Simulation summary

ordered AlSb₀.₅As₀.₅ (space group P4̄m2), potassium substituting for aluminum (K_{Al}), chemically ordered alloy by DD-RSH-CAM -> minimum K–As interatomic distance in charge state +1 3.09 Å, off-center distance of the K dopant, charge state +1 0.99 Å, minimum K–As interatomic distance in charge state 0 2.90 Å, off-center distance of the K dopant, charge state 0 1.05 Å, minimum K–As interatomic distance in charge state -1 2.91 Å, off-center distance of the K dopant, charge state -1 1.08 Å
cubic BAs (space group F-43m), K on B's site by r2SCAN -> minimum K–As interatomic distance in charge state 0 2.43 Å, off-center distance of the K dopant, charge state 0 1.01 Å, minimum K–As interatomic distance in charge state -1 2.50 Å, off-center distance of the K dopant, charge state -1 1.01 Å, minimum K–As interatomic distance in charge state -2 2.56 Å, off-center distance of the K dopant, charge state -2 0.99 Å